First-principles data

r2SCAN+rVV10 run on Ta2Te3 [#12] finished: elastic constant (C44) = 55.4 GPa, elastic constant (C55) = 6.8 GPa, elastic constant (C66) = 14.8 GPa, elastic constant (C15) = 0.5 GPa, elastic constant (C25) = 3.0 GPa, elastic constant (C35) = 5.6 GPa
r2SCAN run on FeGeSc [#129] finished: elastic constant (C11) = 167 GPa, elastic constant (C12) = 91.0 GPa, elastic constant (C13) = 61.3 GPa, elastic constant (C33) = 205 GPa, elastic constant (C44) = 62.1 GPa, elastic constant (C66) = 112 GPa
r2SCAN run on Sr2Pt3In4 [P-62m] finished: elastic constant (C11) = 115 GPa, elastic constant (C12) = 64.4 GPa, elastic constant (C13) = 64.5 GPa, elastic constant (C33) = 98.1 GPa, elastic constant (C44) = 26.5 GPa
r2SCAN run on Cu5NiZn2 [#123] finished: elastic constant (C11) = 191 GPa, elastic constant (C12) = 138 GPa, elastic constant (C13) = 141 GPa, elastic constant (C33) = 187 GPa, elastic constant (C44) = 87.5 GPa, elastic constant (C66) = 87.7 GPa